Compound, Space group, System, Functional, Relative change in shear-plane spacing at 42% shear strain [%], Relative change in shear-plane spacing at 45.5% shear strain [%], Relative change in shear-plane spacing at 49% shear strain [%], Relative change in shear-plane spacing at 51.3% shear strain [%], Relative change in shear-plane spacing at 52.5% shear strain [%], Relative change in shear-plane spacing at 54.2% shear strain [%]
cadmium telluride (CdTe), "F-43m, #216", "in shear on (111) along [11-2], other stresses relaxed", r²SCAN, -3.5, -3.9, -4.3, -4.6, -4.7, -4.9